First-principles data

According to HSE06 hybrid DFT, In$_2$CuS$_4$ in Imma has a computed direct band gap of 1.54 eV. According to HSE06 hybrid DFT, NbInOCl$_4$ in C2 has a computed direct band gap of 2.14 eV and a computed E$_{gap}$ with SO coupling of 1.79 eV. At the HSE06 hybrid DFT level, Y2Te3 in R-3m shows a computed direct band gap of 2.28 eV, a computed E$_{gap}$ with SO coupling of 1.27 eV and a computed smallest direct gap including spin–orbit coupling (SOC) of 2.10 eV. According to HSE06 hybrid DFT, C$_4$H$_4$Br$_2$CuN$_8$O$_6$ in P2$_1$/c has a computed direct band gap of 3.67 eV. At the HSE06 hybrid DFT level, VCrO$_5$ in Pnma shows a computed direct band gap of 2.35 eV. Experimentally, SrAl4O7 (C2/c) has an optical gap of 5.11 eV (powder, doped with 15% Dy3+, combustion synthesis, UV absorption). At the HSE06 hybrid DFT level, strontium dialuminate (SrAl$_4$O$_7$) in C2/c shows a computed direct band gap of 5.55 eV and a computed E$_{gap}$ with SO coupling of 5.55 eV. According to HSE06 hybrid DFT, MnTlIBr$_2$ in P2$_1$/m has a computed direct band gap of 3.69 eV and a computed E$_{gap}$ with SO coupling of 3.23 eV. At the r2SCAN+U+rVV10 level, CeFeBr6 in P-31m shows a computed direct band gap of 1.19 eV. According to HSE06 hybrid DFT, C$_4$H$_9$N$_9$O$_5$ in P-1 has a computed direct band gap of 2.66 eV and a computed E$_{gap}$ with SO coupling of 2.66 eV. At the HSE06 hybrid DFT level, FeLiSe$_4$O$_{10}$ in Pnc2 shows a computed direct band gap of 2.93 eV. According to HSE06 hybrid DFT, FeLaN$_3$ in C2/m has a computed direct band gap of 1.79 eV. According to r2SCAN+rVV10, PaGa$_2$NaCl$_8$ in P2/m has a computed direct band gap of 0.88 eV and a computed E$_{gap}$ with SO coupling of 0.74 eV. At the HSE06 hybrid DFT level, Na$_5$Ti$_2$Si$_2$O$_{13}$P in P-1 shows a computed direct band gap of 4.43 eV and a computed E$_{gap}$ with SO coupling of 4.39 eV. At the HSE06 hybrid DFT level, TlAgCu2F8 in I422 shows a computed direct band gap of 2.34 eV and a computed E$_{gap}$ with SO coupling of 2.22 eV. According to HSE06 hybrid DFT, Sr3TiVO7 in I4mm has a computed direct band gap of 2.37 eV. According to HSE06 hybrid DFT, C$_6$H$_9$ClN$_2$ in P-1 has a computed direct band gap of 5.05 eV and a computed E$_{gap}$ with SO coupling of 4.84 eV. According to HSE06 hybrid DFT, SrCaHgAs2 in Cmc21 has a computed direct band gap of 0.78 eV, a computed E$_{gap}$ with SO coupling of 0.73 eV and a computed smallest direct gap including spin–orbit coupling (SOC) of 0.73 eV. At the HSE06 hybrid DFT level, Co$_5$Ba$_5$O$_{13}$Cl in C2/m shows a computed direct band gap of 1.68 eV. According to HSE06 hybrid DFT, AgBa$_2$As in Fm-3m has a computed direct band gap of 0.83 eV and a computed E$_{gap}$ with SO coupling of 0.49 eV. According to HSE06 hybrid DFT, CoH$_4$C$_6$O$_3$ in P-1 has a computed direct band gap of 4.26 eV and a computed E$_{gap}$ with SO coupling of 4.24 eV. According to HSE06 hybrid DFT, La$_2$BaSe$_4$ in Pnma has a computed direct band gap of 2.21 eV and a computed E$_{gap}$ with SO coupling of 2.13 eV. At the HSE06 hybrid DFT level, BaLiRb$_2$Cl$_5$ in Cmc2$_1$ shows a computed direct band gap of 6.41 eV and a computed E$_{gap}$ with SO coupling of 6.39 eV. According to r2SCAN+U, Ni$_2$K$_2$TeO$_6$ in C2/m has a computed direct band gap of 3.16 eV and a computed E$_{gap}$ with SO coupling of 3.15 eV. According to HSE06 hybrid DFT, Ag$_2$Ge$_3$Te$_4$ in C2/m has a computed direct band gap of 1.11 eV, a computed E$_{gap}$ with SO coupling of 0.63 eV and a computed smallest direct gap including spin–orbit coupling (SOC) of 1.07 eV.